crystal	system	functional	result
surface obtained by adding 4.3 Cl atoms per nm² to the bare (110) face of NiAl	recoil ejection of Cl from the surface, kick along the outward normal to the Cl atom, which has 1 Cl-Ni and 1 Cl-Al bonds to the surface and is outermost, 0.92 nm² cell at 0 K, one trajectory after a recoil of 4.006 eV	r2SCAN molecular dynamics	force pulling the Cl back (at 13.01 fs) 1.74 eV/Å; force pulling the Cl back (at 24.18 fs) 1.62 eV/Å; force pulling the Cl back (at 39.81 fs) 1.27 eV/Å; force pulling the Cl back (at 55.18 fs) 0.89 eV/Å; force pulling the Cl back (at 76.79 fs) 0.52 eV/Å; force pulling the Cl back (at 100.16 fs) 0.27 eV/Å
H-terminated Si(110) (one H per surface Si) after addition of 0.8 HCl per nm²	recoil ejection of Cl from the surface, Cl atom 0.85 Å below the topmost atom, with 1 Cl-Si bond to the surface, 5.128 eV recoil along the outward surface normal, 1.25 nm² cell, 0 K, single trajectory	r2SCAN molecular dynamics	force pulling the Cl back (at 10.04 fs) 2.27 eV/Å; force pulling the Cl back (at 21.86 fs) 2.17 eV/Å; force pulling the Cl back (at 35.03 fs) 1.80 eV/Å; force pulling the Cl back (at 50.43 fs) 1.42 eV/Å; force pulling the Cl back (at 72.43 fs) 0.69 eV/Å; force pulling the Cl back (at 96.63 fs) 0.31 eV/Å